Computed values

Q: What does r²SCAN give for Sc2NbCo5Si2 (P4/mbm)?
A: The n(Sc 3d) per atom summed over filled states is 1.9, the barycentre of the filled part of the Sc 3d band referenced to the Fermi energy is -2.26 eV, the n(Nb 4d) per atom summed over filled states is 4.3, the barycentre of the filled part of the Nb 4d band referenced to the Fermi energy is -2.74 eV, the n(Co 3d) per atom summed over filled states is 7.9 and the barycentre of the filled part of the Co 3d band referenced to the Fermi energy is -2.23 eV.

Task: estimate the r2SCAN+rVV10 result for OsClF3 (P-1).
Answer: n(Os 5d) per atom summed over filled states 5.5, DOS-weighted average of E − E_VBM over occupied Os 5d states -4.62 eV, n(Cl 3p) per atom summed over filled states 5.1, DOS-weighted average of E − E_VBM over occupied Cl 3p states -2.53 eV, n(F 2p) per atom summed over filled states 5.5 and DOS-weighted average of E − E_VBM over occupied F 2p states -4.34 eV

Q: What does r²SCAN give for ScAsO4 (Cmcm)?
A: The n(Sc 3d) per atom summed over filled states is 1.1, the DOS-weighted average of E − E_VBM over occupied Sc 3d states is -3.16 eV, the n(As 4s) per atom summed over filled states is 0.5, the DOS-weighted average of E − E_VBM over occupied As 4s states is -8.42 eV, the n(As 4p) per atom summed over filled states is 1.1 and the DOS-weighted average of E − E_VBM over occupied As 4p states is -4.85 eV.

Q: What does r²SCAN give for Zr3Rh2Cu (Cmmm)?
A: The n(Zr 4d) per atom summed over filled states is 3.0, the barycentre of the filled part of the Zr 4d band referenced to the Fermi energy is -2.65 eV, the n(Rh 4d) per atom summed over filled states is 8.3, the barycentre of the filled part of the Rh 4d band referenced to the Fermi energy is -3.24 eV, the n(Cu 3d) per atom summed over filled states is 9.7 and the barycentre of the filled part of the Cu 3d band referenced to the Fermi energy is -3.40 eV.

Task: estimate the r²SCAN result for Hf2ZnSb3 (P-4m2).
Answer: n(Sb 5p) per atom summed over filled states 3.6 and barycentre of the filled part of the Sb 5p band referenced to the Fermi energy -2.93 eV

Task: estimate the r²SCAN result for FrIF6 (R-3).
Answer: n(I 5p) per atom summed over filled states 1.7, DOS-weighted average of E − E_VBM over occupied I 5p states -6.72 eV, n(F 2p) per atom summed over filled states 5.5 and DOS-weighted average of E − E_VBM over occupied F 2p states -3.39 eV

Q: What does r²SCAN give for BaAg2Zn3 (Cmcm)?
A: The n(Ba 5p) per atom summed over filled states is 6.0, the barycentre of the filled part of the Ba 5p band referenced to the Fermi energy is -13.96 eV, the n(Ag 4d) per atom summed over filled states is 9.9, the barycentre of the filled part of the Ag 4d band referenced to the Fermi energy is -5.14 eV, the n(Zn 3d) per atom summed over filled states is 10 and the barycentre of the filled part of the Zn 3d band referenced to the Fermi energy is -7.49 eV.

Task: estimate the r²SCAN result for Ba9La3Mg5Nb7O36 (Pmm2).
Answer: n(Nb 4d) per atom summed over filled states 2.6, DOS-weighted average of E − E_VBM over occupied Nb 4d states -3.43 eV, n(O 2p) per atom summed over filled states 5.1 and DOS-weighted average of E − E_VBM over occupied O 2p states -1.91 eV

Task: estimate the r²SCAN result for Fe3Rh4Ge (P4/mmm).
Answer: n(Ge 4p) per atom summed over filled states 2.9 and barycentre of the filled part of the Ge 4p band referenced to the Fermi energy -4.90 eV

Task: estimate the r2SCAN+U result for BaFeSi4O10 (P4/nmm).
Answer: n(Ba 5p) per atom summed over filled states 6.0, DOS-weighted average of E − E_VBM over occupied Ba 5p states -12.07 eV, n(Fe 3d) per atom summed over filled states 6.1, DOS-weighted average of E − E_VBM over occupied Fe 3d states -3.21 eV, n(Si 3p) per atom summed over filled states 0.9 and DOS-weighted average of E − E_VBM over occupied Si 3p states -6.49 eV

Q: What does r²SCAN give for LaNiRh2 (R-3m)?
A: The n(Rh 4d) per atom summed over filled states is 8.3 and the barycentre of the filled part of the Rh 4d band referenced to the Fermi energy is -2.47 eV.

Q: What does r²SCAN give for CePt2Ge2 (P4/nmm)?
A: The n(Ge 4s) per atom summed over filled states is 1.4, the barycentre of the filled part of the Ge 4s band referenced to the Fermi energy is -9.33 eV, the n(Ge 4p) per atom summed over filled states is 2.8 and the barycentre of the filled part of the Ge 4p band referenced to the Fermi energy is -3.88 eV.

Q: What does r²SCAN give for BaCe2FeS5 (I4/mcm)?
A: The n(Ba 5p) per atom summed over filled states is 6.0, the DOS-weighted average of E − E_VBM over occupied Ba 5p states is -13.54 eV, the n(Ce 5d) per atom summed over filled states is 1.8, the n(Ce 4f) per atom summed over filled states is 1.2, the DOS-weighted average of E − E_VBM over occupied Ce 4f states is -0.38 eV and the n(Fe 3d) per atom summed over filled states is 6.4.

Q: What does r²SCAN give for ScPdGe (Pnma)?
A: The n(Ge 4p) per atom summed over filled states is 3.2 and the barycentre of the filled part of the Ge 4p band referenced to the Fermi energy is -3.02 eV.

Q: What does r²SCAN give for Mn3Ga (Fm-3m)?
A: The n(Mn 3d) per atom summed over filled states is 5.6, the barycentre of the filled part of the Mn 3d band referenced to the Fermi energy is -3.46 eV, the n(Ga 4s) per atom summed over filled states is 1.4, the barycentre of the filled part of the Ga 4s band referenced to the Fermi energy is -7.39 eV, the n(Ga 4p) per atom summed over filled states is 3.2 and the barycentre of the filled part of the Ga 4p band referenced to the Fermi energy is -3.38 eV.

Task: estimate the r²SCAN result for LaYAu2Ge2 (P3m1).
Answer: n(Au 5d) per atom summed over filled states 9.5, barycentre of the filled part of the Au 5d band referenced to the Fermi energy -5.64 eV, n(Ge 4s) per atom summed over filled states 1.4, barycentre of the filled part of the Ge 4s band referenced to the Fermi energy -9.15 eV, n(Ge 4p) per atom summed over filled states 3.2 and barycentre of the filled part of the Ge 4p band referenced to the Fermi energy -3.10 eV